According to r2SCAN, Pt3AuB4 (space group #21) (remark: doubtful: the cell and its end members may not have kept one structure) has an energy of mixing from PtB and AuB in the I4/mmm structure of 38.69 meV/atom.